First-principles data

Ca$_{2}$PtSn$_{3}$ in Cm, monoclinic / r²SCAN / plasma energy 3.05 eV / r.m.s. Fermi speed 4.61 ×10⁵ m/s / resistivity–mean free path product (ρλ) 27.1 ×10⁻¹⁶ Ω m² / min. plasma freq. 2.58 eV / plasma frequency along the direction where it is highest 3.43 eV / ρλ product along the best axis 21.1 ×10⁻¹⁶ Ω m²
Zr$_{3}$Cu$_{4}$Ga$_{4}$ in Immm, orthorhombic / r²SCAN / real part of the dielectric constant at a wavelength of 633 nm 1.5 / imaginary relative permittivity (2nk) at 633 nm 20
RhPtCuSn in F$\bar{4}$3m, cubic / r²SCAN / density of states at the Fermi level with spin-orbit coupling 0.68 per eV per atom
Li$_{3}$YBi$_{2}$S$_{6}$ in C2/m, monoclinic / r²SCAN / energy separation between the two highest valence bands 0.71 eV
MnThSe$_{3}$ in Cmcm, orthorhombic / r²SCAN / effective mass of electrons along the crystallographic a axis 1.0 m₀ / electron effective mass along the c axis 1.1 m₀ / effective mass of electrons along the crystallographic b axis 1.4 m₀
Sr$_{3}$IrZn in Pmmn, orthorhombic / r²SCAN / mean Bader effective charge Q$_{B}$ of Sr 1.17 e / mean Bader effective charge Q$_{B}$ of Ir -2.39 e / mean Bader effective charge Q$_{B}$ of Zn -1.13 e
K2CrOF5 in Cmcm / r2SCAN+U / maximum integrated spin magnetization within an atomic sphere 0.90 μ_B
Y$_{3}$Ga$_{4}$Al$_{2}$ in C2/m, monoclinic / r²SCAN / cell volume per atom 21.2 Å3/atom